DFT results

RPBE on rescaled r2SCAN geometries gives the F_Cu-H_i pair in copper [Fm-3m, #225] (108-site supercell, pair separation 2.76 Å, 3 common host neighbors, H coordinated by 6 Cu) (remark: not checked against measurements) a pair binding energy (positive when binding is favorable) of 0.064 eV.